cubic Nb [Im-3m], silver replacing niobium at the pure screw (1/2)⟨111⟩ dislocation, b = 1/2⟨111⟩, line direction ⟨111⟩, defect spacing of 8.5 Å along the line; r2SCAN on PBEsol geometries (remark: this method missed its lab check in other metals; only the best place tried, as it's hardly bound or is repelled); binding energy to the dislocation (positive if they attract) -0.08 eV
Cu [Fm-3m], Ti on Cu's site at the 1/2⟨110⟩ 60° dislocation, Burgers vector 1/2⟨110⟩, line along ⟨110⟩, glide plane (111), one defect per 7.6 Å of line; DFT (PBEsol) (remark: the same calculation in r2SCAN missed its lab check); binding energy to the dislocation (positive if they attract) 0.21 eV
cubic GaAs [F-43m], C_As substitutional defect at a 30° Shockley partial with As core, Burgers vector 1/6⟨112⟩, line along ⟨110⟩, glide plane (111), core structure: glide set, with its core atoms paired along the line, one defect per 16.0 Å of line; dielectric-dependent r2SCAN hybrid on r2SCAN geometries (remark: the same calculation in r2SCAN missed its lab check in Si; includes the potential of a charged line, which depends on the cell); binding energy to the dislocation (positive if they attract, charge -1) 0.56 eV
cubic Si [Fd-3m], 90° Shockley partial dislocation with an Cu interstitial, Burgers vector 1/6⟨112⟩, line along ⟨110⟩, glide plane (111), core structure: glide set, with the double-period reconstruction, one defect per 15.4 Å of line; DFT (r2SCAN) (remark: this method missed its lab check); binding energy to the dislocation (positive if they attract, charge +1) 0.39 eV